Simulation summary

Crystal, Space group, Case, Functional, Remark, Result
tetragonal AgAl3Ba, I4mm, lattice fixed to that of BaAgGa3, DFT (r2SCAN), doubtful, "ħω_p,c 4.344 eV"
rhombohedral BaGaIrSr, R3m, -, DFT (PBEsol), doubtful, "ħω_p,c 1.955 eV; ρλ figure of merit for c-axis transport 42.79 10⁻¹⁶ Ω m²"
rhombohedral YZr2, R-3m, -, DFT (PBEsol), doubtful, "ħω_p,c 3.822 eV"
tetragonal CaSi3Zn, I4mm, -, DFT (r2SCAN), doubtful, "ħω_p,c 2.565 eV; ρλ figure of merit for c-axis transport 55.85 10⁻¹⁶ Ω m²"
hexagonal CdCuLa2Si2, P-6m2, -, DFT (PBEsol), doubtful: two programs disagree under PBEsol, "ħω_p,c 2.122 eV"
Ta2CoAl3, R-3m, at 2.5 GPa, DFT (r2SCAN), doubtful, "ħω_p,c 3.620 eV"
BaZn2Sn, R-3m, -, DFT (PBEsol), doubtful, "ħω_p,c 4.067 eV"
rhombohedral Au2BaGa, R-3m, lattice fixed to that of BaCu2Ga, DFT (r2SCAN), doubtful, "ħω_p,c 2.965 eV"
tetragonal AgCu2Mo, P4/mmm, lattice fixed to that of MoPt2Ag, DFT (PBEsol), doubtful, "ħω_p,c 3.626 eV"
tetragonal CSi3, P-4m2, "(001) biaxial strain, ε∥ = +1.6%, ε⊥ = 0", DFT (PBEsol), doubtful, "ħω_p,c 1.335 eV"
tetragonal Au2ZnZr, P4/mmm, -, DFT (PBEsol), doubtful, "ħω_p,c 5.268 eV"
rhombohedral CuNiSrZn, R3m, -, DFT (PBEsol), doubtful, "ħω_p,c 2.715 eV; ρλ figure of merit for c-axis transport 30.03 10⁻¹⁶ Ω m²"